Computed values

| crystal | space group | case | theory | remark | result |
|---|---|---|---|---|---|
| ZrW3TiC5 | R3m | - | PBEsol | - | density of states within about 0.2 eV of the Fermi level 0.432 states/eV per atom |
| orthorhombic TiTa2Si6 (titanium tantalum silicide) | #21 | - | LDA | - | density of states within about 0.2 eV of the Fermi level 0.229 states/eV per atom |
| rock-salt LuS | Fm-3m | -3% biaxial strain in the (110) plane | PBEsol | doubtful: the k-mesh, or the interpolation on it, may be too coarse | density of states within about 0.2 eV of the Fermi level 0.370 states/eV per atom; mean Fermi velocity 9.876 10⁵ m/s |
| hexagonal TaAs (tantalum arsenide) | #194 | - | r²SCAN+rVV10 | - | density of states within about 0.2 eV of the Fermi level 0.304 states/eV per atom |